When the (0 0 1) facet of ordered Ge$_{0.2}$Si$_{0.8}$ (I4$_1$/amd) (13.7 Å film, hydrogen-capped) is calculated with r²SCAN, the ionization energy is 4.97 eV. We ran HSE12s on the (1 0 0) facet of Al$_5$NP$_3$As (Imm2) (3.8 Å film) and found that its ionization energy is 5.78 eV. We ran HSE06 on the (1 1 0) facet of zircon-type scandium orthoarsenate (7.1 Å film) and found that its ionization energy is 9.01 eV. When a freestanding sheet of In$_2$SiS$_2$Se (P$\bar{1}$) (1 layer) is calculated with LDA, the ionization energy is 5.16 eV. When the (0 1 0) facet of In$_2$HfSiO$_7$ (Cm) (8.8 Å film) is calculated with mBEEF, the ionization energy is 7.32 eV. When a slab model of the (100) surface of Ca$_4$GeS$_5$ (about 9 Å thick (on the ordered crystal's own axes), with Pb for the outermost Ca) is calculated with PBEsol, the ionization energy is 4.39 eV. When the (11$\bar{2}$0) facet of Na$_2$ZrTeO$_6$ (R$\bar{3}$) (8.3 Å film) is calculated with sX-LDA, the ionization energy is 7.79 eV. When the (1 1 0) facet of Al$_2$SiTe (I$\bar{4}$2d) (6.3 Å film) is calculated with HSE06, the ionization energy is 5.38 eV. When the (1 1 0) facet of PbSe$_2$ (lead diselenide) (Pa$\bar{3}$) (10.1 Å film) is calculated with TM, the ionization energy is 4.36 eV. When the (0 1 0) facet of ordered Mg$_{0.4}$Cd$_{0.4}$Hg$_{0.2}$S (Cm) (4.1 Å film) is calculated with HISS, the ionization energy is 7.14 eV. We ran HSE06 on the (0 1 0) facet of Ge$_5$Si (P2$_1$/m) (6.0 Å film, hydrogen-capped) and found that its ionization energy is 4.94 eV. We ran HSE06 on the (010) surface of Al4PAsSb2 (Cm) (6.2 Å film) and found that its ionization energy is 5.63 eV. When the (010) surface of GaAlAsSb (Pmc21) (21.6 Å film) is calculated with PBEsol, the ionization energy is 4.62 eV. When the (11$\bar{2}$0) facet of wurtzite indium monobismuthide (4.7 Å film) is calculated with HSE06, the ionization energy is 4.89 eV. We ran HSE06 on neutral Va$_\text{Cl}$ (next to 1 Mg and 2 Mn) in a sheet of magnesium manganese chloride Mg$_2$MnCl$_6$ (27-atom cell) and found that its ionization energy is 5.13 eV. When the (0 0 1) facet of Tl$_6$SePo$_2$ (C2/m) (8.2 Å film) is calculated with HSE06, the ionization energy is 4.28 eV. When the (11$\bar{2}$0) facet of lanthanum copper indium oxide LaCu$_2$InO$_4$ (P$\bar{3}$m1) (9.0 Å film) is calculated with r2SCAN+rVV10, the ionization energy is 4.01 eV. When the (1 0 0) facet of nickel zinc oxide Ni$_4$ZnO$_5$ (C2/m) (12.8 Å film) is calculated with r²SCAN (remark: not the ground state; doubtful), the ionization energy is 5.14 eV. When a (110) film of RbK4F5 (about 11 Å thick ({321} on the underlying cubic axes), with Cs for the outermost K) is calculated with r²SCAN, the ionization energy is 5.39 eV. We ran SOGGA on the (11-20) surface of Ga4NP2Sb (P3m1) (9.5 Å film) and found that its ionization energy is 4.59 eV. We ran PBEsol on the (110) surface of Al2GeS (I-42d) (9.9 Å film) and found that its ionization energy is 5.00 eV. We ran HSE03 on the (1 1 0) facet of Rb-Ba-Hg-Bi compound RbBaHgBi (F$\bar{4}$3m) (11.9 Å film) and found that its ionization energy is 2.91 eV. We ran PBEsol on the (010) surface of Mg2AgInS4 (Cm) (6.1 Å film) and found that its ionization energy is 5.34 eV. We ran HSE06 on the (110) surface of Cs2TlRuF6 (Fm-3m) (9.8 Å film) and found that its ionization energy is 5.12 eV.